r2SCAN+rVV10 predicts that the etch step (*Si)(*SiH)2SiCl + H2O(g) → (*Si)(*SiH)SiCl(OH) + *SiH2 (H2O breaking the Si-Si chain bond) on (110) surface of silicon with every outermost atom terminated by a single hydrogen atom (A_cell = 1.25 nm²) (remark: not checked against measurements) has a reactant adsorption energy (negative if bound) of -0.19 eV and a reaction energy ΔEr (product relative to isolated reactants) of 0.54 eV. HSE06-D3(BJ)//r2SCAN+rVV10 predicts that the reaction O-HfCl3* + OH → O-HfCl2(OH)* + Cl (ligand's substitution by a radical; following O-H* + HfCl4 → O-HfCl3* + HCl; the grafted Hf is bonded to one O and one OH of the surface) on α-cristobalite SiO2(101) with 4.9 single silanols per nm² (1.63 nm² cell) (remark: not checked against measurements; an electron probably moves on adsorption; the surface has already gained unpaired spins) has an adsorption energy before reaction (negative if bound) of -1.24 eV.